First-principles data

AlCr₄Te₈ [F4̄3m, no. 216], (0 0 1) surface, 11.1 Å film by GGA-PBEsol → near-Fermi-level density of states (DOS, window half-width ≈ 0.2 eV) 0.246 states/eV per atom, spin polarization near the Fermi level 86.17 %, highest spin magnetic moment among all atomic sites 2.941 μ_B
CoGa2Al6 [Immm], (010) surface, 11.9 Å film by LDA → near-Fermi-level density of states (DOS, window half-width ≈ 0.2 eV) 0.411 states/eV per atom
Ti2Ru3Ga [P4/mmm], (110) surface, 8.6 Å film by GGA-PBEsol → near-Fermi-level density of states (DOS, window half-width ≈ 0.2 eV) 0.744 states/eV per atom
CrMo, (110) surface slab, about 10 Å thick, with W for the outermost Cr by GGA-PBEsol → near-Fermi-level density of states (DOS, window half-width ≈ 0.2 eV) 0.903 states/eV per atom